Simulation summary

We ran r2SCAN+rVV10 on Cd adatom on freestanding h-BN (monolayer) with a Stone-Wales bond-rotation defect (TS for passing through the sheet) (remark: the atom heals the defect) and found that its energy penalty for distorting the sheet is 5.46 eV.
When a single Mn adatom on free-standing pristine monolayer 1H-WSe₂ under 6% biaxial tensile strain (TS for passing through the sheet) is calculated with r2SCAN+rVV10, the energy penalty for distorting the sheet is 2.64 eV.
We ran r2SCAN+rVV10 on single Ca atom on unsupported 1H-phase MoSe₂ monolayer with a Mo vacancy and three of the Se atoms bonded to it also missing, cut from the upper face (TS for passing through the sheet) (remark: the saddle is unconfirmed) and found that its energy penalty for distorting the sheet is 1.53 eV.
We ran r2SCAN+rVV10 on one zirconium atom on free-standing monolayer 1H-MoSe₂ with a vacancy of one molybdenum and all its six selenium neighbours (TS for passing through the sheet) and found that its energy penalty for distorting the sheet is 2.60 eV.
When a single In adatom on suspended single-layer 1H-MoS₂ in which one vertical S pair is replaced by O (TS for passing through the sheet) is calculated with r2SCAN+rVV10, the energy penalty for distorting the sheet is 7.33 eV.
When one Cr atom on free-standing pristine monolayer 1H-WSe2, at 2% biaxial tension (at the transition state for passing through) is calculated with r2SCAN+rVV10, the energy penalty for distorting the sheet is 4.20 eV.
We ran r2SCAN+rVV10 on one H₂O molecule on free-standing monolayer H-phase MoS₂ with a hole of one hexagonal ring (three Mo and three S columns) (at the saddle point for passage through the sheet) (remark: the empty sheet may be in a higher spin state; the gas bonds to the opening on its way, and may stay there; the molecule can also react with the sheet) and found that its ΔE_def of the membrane is 0.00 eV.